Computed values

| Formula | Space group | Case | Theory | Remark | Result | experiment |
|---|---|---|---|---|---|---|
| zirconium monogermanide (ZrGe) | Fm-3m, #225 | - | DFT (r2SCAN) | - | electron-phonon coupling constant λ 0.178; electrons' mean free path at 300 K 14.79 nm | - |
| platinum selenide (PtSe) | R3m, #160 | under biaxial strain of +3% in the (0001) plane, other dimensions fixed | DFT (r2SCAN) | without LO-TO splitting | highest zone-center phonon 206 cm-1 | - |
| hafnium titanium aluminum carbide (HfTi2AlC4) | Pmmm, #47 | - | LAK | - | volume 11 Å³/atom | - |
| ZnHfO3 | R3c | - | DFT (r2SCAN) | without LO-TO splitting | highest zone-center phonon 758 cm-1 | - |
| Ti-Ag-Cu compound TiAgCu4 | F-43m, #216 | +3% [001]/[110] shear strain | hybrid DFT (HSE06) | - | density of states within about 0.2 eV of the Fermi level 0.485 states/eV per atom; energy relative to the unstrained cell 2.685 meV/atom; shear stress 2.175 GPa | - |
| Sr-Sn compound Sr2Sn | Fm-3m, #225 | - | DFT-LDA | - | bulk modulus 30 GPa | - |
| Sr5ZnO6 | C2/m | - | HSE06+BSE | - | refractive index at 589 nm with excitons 2.079 | - |
| CaCdOSe | P63mc, #186 | - | DFT (r2SCAN) | - | electron effective mass 0.23 m_e | - |
| WMo | Fd-3m | - | r2SCAN+SOC | doubtful | density of states within about 0.2 eV of the Fermi level 0.432 states/eV per atom; mean Fermi velocity 5.395 10⁵ m/s | - |
| Ga2Al2In3P7 | Imm2 | - | hybrid DFT (HSE06) | - | highest zone-centre vibration of the computed cell 438.2 cm⁻¹; energy of mixing from Ga2Al5P7 and Ga2In5P7 in the Imm2 structure 2.643 meV/atom | - |
| Zr-Au-In compound ZrAuIn | P63/mmc, #194 | - | DFT (r2SCAN) | - | formation energy -0.5 eV/atom | - |
| cobalt monosilicide (CoSi) | Immm, #71 | - | hybrid DFT (HSE06) | - | formation energy -0.2 eV/atom | CoSi (FeSi type, P213): formation enthalpy -24 kcal/mol |